Calculated properties

1. Ir2Sc4Li (R-3m): MS2 (remark: doubtful: it includes the strain energy of another functional's geometry) energy of formation -0.61 eV per atom
2. InPd2Te (P-6m2): DFT-r2SCAN energy of formation -0.47 eV per atom
3. Ga3Co2Hf3 (P-62m): DFT-r2SCAN energy of formation -0.49 eV per atom
4. RhZr2 (I4/mmm): BEEF-vdW energy of formation -0.58 eV per atom
5. Au3Pt5 (R-3m): MACE-MPA-0 (machine-learned potential) energy of formation 0.05 eV per atom
6. PtZn2O4 (Imma), Imma atomic arrangement with 62% mixed pairs: DFT-PBEsol energy of formation -0.72 eV per atom
7. Al2Co3Ta (P4/mmm): DFT (LDA) energy of formation -0.54 eV per atom
8. Fe2SrSe4 (I4/m): SevenNet-0 (machine-learned potential) energy of formation -0.69 eV per atom
9. melilite-type ZnCa2Ge2O7: DFT-PBEsol energy of formation -2.19 eV per atom
10. CSe2 (Cmce): DFT (LDA) energy of formation 0.87 eV per atom
11. Ga2PAs (R-3m): DFT-r2SCAN energy of formation -0.32 eV per atom
12. Ru8Zr (I4/mmm): PET-OMat-S (machine-learned potential) energy of formation 0.02 eV per atom